## isolated slab with 6 metal-atom layers built from bulk P21/c Hf0.5Zr0.5O2 in the (001) orientation, Hf and Zr in alternate planes, 2×1 cell, bare, doped with 1 La for Hf and 1 F for O per 53 Å² cell, dopants in the second cation layer at the face with the lower vacuum level before doping
r²SCAN+rVV10 results
remark: not checked against measurements
distance between the closest pair of La and F atoms: 2.38 Å
average change in the vectors between bonded atoms far from any dopant: 0.04 Å